{"compound": "c-Si", "system": "complex formed by hydrogen in an interstitial position and a substitutional tin atom (Hᵢ–Sn(Si)), charge 0, spin 1/2, about C3v symmetry, nucleus: Si with 1 H at 1.56 Å, 3 Si at 2.34 to 2.35 Å and 1 Sn at 2.83 Å, 2.83 Å from the atom with the most spin", "method": "r2SCAN on HSE06 geometries", "remark": "this charge is never the stable one; sensitive to the k-mesh; the isotropic part lacks core polarization", "²⁹Si a_iso [MHz]": 2.25, "b(²⁹Si) (A∥ = a + 2b) [MHz]": 1.67}